First-principles data

Within PET-OMAD-S (machine-learned potential), Ag2CuSn [P21/m] (remark: without LO-TO splitting) is found to have a highest-frequency Γ mode without LO–TO splitting of 182 1/cm.
Mg2CdZnO4 [Amm2] was studied in MACE-MPA-0 (machine-learned potential) (remark: without LO-TO splitting), where its highest-frequency Γ mode without LO–TO splitting equals 565 1/cm.
Within PET-MAD-S 1.6 (machine-learned potential), trigonal MoSi3C4 [P3m1, no. 156] (remark: without LO-TO splitting) is found to have a highest-frequency Γ mode without LO–TO splitting of 838 1/cm.
orthorhombic IrPtGeSi [Pmc21, no. 26] was studied in MACE-MPA-0 (machine-learned potential) (remark: without LO-TO splitting), where its highest-frequency Γ mode without LO–TO splitting equals 369 1/cm.
TiSiC2 [P63mc] was studied in PBEsol (remark: without LO-TO splitting), where its highest-frequency Γ mode without LO–TO splitting equals 792 1/cm.
Within PBEsol, monoclinic ordered Ga0.8Al0.2As [Cm, no. 8] (remark: doubtful: it relaxed to a cell whose proportions differ from the given one's by over 8%; without LO-TO splitting) is found to have a highest-frequency Γ mode without LO–TO splitting of 368 1/cm.
orthorhombic Fe3Co2 [Fmmm, no. 69] was studied in PET-OMat-S (machine-learned potential) (remark: without LO-TO splitting), where its highest-frequency Γ mode without LO–TO splitting equals 291 1/cm.
Within PET-OMat-S (machine-learned potential), Hf3ZrCN [Amm2] (remark: without LO-TO splitting) is found to have a highest-frequency Γ mode without LO–TO splitting of 575 1/cm.
monoclinic PtCuAl2 [P21, no. 4] was studied in MACE-MPA-0 (machine-learned potential) (remark: without LO-TO splitting), where its highest-frequency Γ mode without LO–TO splitting equals 346 1/cm.
Within PBEsol, orthorhombic ordered W0.5Mo0.5Si2 [Cmmm, no. 65] (remark: without LO-TO splitting) is found to have a highest-frequency Γ mode without LO–TO splitting of 442 1/cm.
trigonal MnNiSeTe [P3m1, no. 156] was studied in PET-OMat-S (machine-learned potential) (remark: without LO-TO splitting), where its highest-frequency Γ mode without LO–TO splitting equals 178 1/cm.
trigonal CrGeTe2 [P-3m1, no. 164] was studied in PET-OMat-S (machine-learned potential) (remark: without LO-TO splitting), where its highest-frequency Γ mode without LO–TO splitting equals 167 1/cm.
monoclinic Cu3In2AlO6 [C2/m, no. 12] was studied in PBE (remark: without LO-TO splitting), where its highest-frequency Γ mode without LO–TO splitting equals 702 1/cm.
hexagonal HfWN2 [P-6m2, no. 187] was studied in SevenNet-l3i5 (machine-learned potential) (remark: doubtful: it relaxed to a cell whose proportions differ from the given one's by over 8%; without LO-TO splitting), where its highest-frequency Γ mode without LO–TO splitting equals 876 1/cm.
CoPtPdNi [P4mm] was studied in EAM (force field) (remark: without LO-TO splitting), where its highest-frequency Γ mode without LO–TO splitting equals 253 1/cm.
orthorhombic ordered In0.4Ga0.6Sb [Imm2, no. 44] was studied in MACE-MPA-0 (machine-learned potential) (remark: without LO-TO splitting), where its highest-frequency Γ mode without LO–TO splitting equals 196 1/cm.